First-principles data

## CaFeRuSi2 (I-4m2)
r2SCAN with spin–orbit coupling results
magnetocrystalline anisotropy constant: 0.47 MJ/m³
magnetocrystalline anisotropy energy: 0.24 meV per magnetic atom
μ₀H_K: 3.6 T
magnetic hardness parameter: 2.35
theoretical (BH)_max: 21 kJ/m³
net spin magnetization: 0.33 T